Computed values

crystal	space group	theory	net magnetic moment μ [μ_B/atom]
tetragonal Ti5VFe4	P4/mmm, tetragonal	r2SCAN meta-GGA	0.00
orthorhombic ordered Hg0.25Zn0.75S	Pmn21, orthorhombic	HSE06 hybrid DFT	0.00
rhombohedral LiBa5Nb4O15	R-3m, rhombohedral	r2SCAN meta-GGA	0.04
monoclinic Ba2Sn3O8	C2/m, monoclinic	PBE0	0.00